Calculated properties

## Au4In4Sn3Bi (Pm)
r2SCAN results
mean separation ⟨d⟩ between bismuth and its 3 closest neighbors: 2.944 angstrom
mean separation ⟨d⟩ between tin and its 3 closest neighbors: 2.874 angstrom

## K8Na4P2BiSb (Imm2)
PBEsol results
mean separation ⟨d⟩ between bismuth and its 3 closest neighbors: 3.151 angstrom